DFT results

DFT-r2SCAN predicts that TiAs (P63/mmc, No. 194) has an average QTAIM atomic volume of Ti of 10.3 Å³ and an average QTAIM atomic volume of As of 24.2 Å³.
DFT-r2SCAN predicts that Al3V4Zr2N3 (C2/c, No. 15) has an average QTAIM atomic volume of Zr of 14.1 Å³, an average QTAIM atomic volume of V of 10.7 Å³, an average QTAIM atomic volume of Al of 17.4 Å³ and an average QTAIM atomic volume of N of 10.4 Å³.
DFT-r2SCAN gives PdPt8In2 (Immm) an average QTAIM atomic volume of Pd of 13.7 Å³, an average QTAIM atomic volume of Pt of 17.6 Å³ and an average QTAIM atomic volume of In of 14.7 Å³.
DFT-r2SCAN gives PdNi3Zr2HfAs4 (Pm, No. 6) an average QTAIM atomic volume of Hf of 13.8 Å³, an average QTAIM atomic volume of Zr of 13.7 Å³, an average QTAIM atomic volume of Ni of 13.1 Å³, an average QTAIM atomic volume of Pd of 18.9 Å³ and an average QTAIM atomic volume of As of 20.9 Å³.
DFT-r2SCAN predicts that Cu14PtPd (Amm2, No. 38) has an average QTAIM atomic volume of Pd of 14.8 Å³, an average QTAIM atomic volume of Pt of 17.1 Å³ and an average QTAIM atomic volume of Cu of 11.5 Å³.
DFT-r2SCAN predicts that CdNiZr (Cmcm, No. 63) has an average QTAIM atomic volume of Zr of 14.9 Å³, an average QTAIM atomic volume of Ni of 16.2 Å³ and an average QTAIM atomic volume of Cd of 22.6 Å³.
DFT-r2SCAN predicts that AuCu2SiS4 (I-42m, No. 121) has an average QTAIM atomic volume of Cu of 13.2 Å³, an average QTAIM atomic volume of Au of 23.0 Å³, an average QTAIM atomic volume of Si of 6.0 Å³ and an average QTAIM atomic volume of S of 23.2 Å³.
DFT-r2SCAN gives Hf3TiIn4 (Pmna) an average QTAIM atomic volume of Hf of 19.5 Å³, an average QTAIM atomic volume of Ti of 14.8 Å³ and an average QTAIM atomic volume of In of 24.2 Å³.
DFT-r2SCAN predicts that Sr4N2Se (Cmcm, No. 63) has an average QTAIM atomic volume of Sr of 20.4 Å³, an average QTAIM atomic volume of N of 24.1 Å³ and an average QTAIM atomic volume of Se of 39.0 Å³.
r²SCAN+rVV10 gives In4I3Br (P2/c) an average QTAIM atomic volume of In of 29.4 Å³, an average QTAIM atomic volume of I of 44.9 Å³ and an average QTAIM atomic volume of Br of 35.6 Å³.
DFT-r2SCAN gives Ag2Ca2SrGe2 (R-3m, No. 166) an average QTAIM atomic volume of Sr of 21.0 Å³, an average QTAIM atomic volume of Ca of 15.5 Å³, an average QTAIM atomic volume of Ag of 28.5 Å³ and an average QTAIM atomic volume of Ge of 34.4 Å³.
DFT-r2SCAN gives Ni5Au3 (Cmmm) an average QTAIM atomic volume of Ni of 10.9 Å³ and an average QTAIM atomic volume of Au of 17.0 Å³.
DFT-r2SCAN predicts that Al8Ag3Y3 (Immm, No. 71) has an average QTAIM atomic volume of Y of 16.6 Å³, an average QTAIM atomic volume of Ag of 23.8 Å³ and an average QTAIM atomic volume of Al of 18.7 Å³.
DFT-r2SCAN predicts that Hf2Pd3Cu2 (C2/m) has an average QTAIM atomic volume of Hf of 13.2 Å³, an average QTAIM atomic volume of Pd of 17.6 Å³ and an average QTAIM atomic volume of Cu of 14.7 Å³.
r²SCAN+rVV10 predicts that Sr3BaAs3 (P213, No. 198) has an average QTAIM atomic volume of Ba of 27.6 Å³, an average QTAIM atomic volume of Sr of 20.7 Å³ and an average QTAIM atomic volume of As of 42.5 Å³.
DFT-r2SCAN gives Pt3PdMn2 (Pmc21, No. 26) an average QTAIM atomic volume of Mn of 10.2 Å³, an average QTAIM atomic volume of Pd of 15.7 Å³ and an average QTAIM atomic volume of Pt of 17.8 Å³.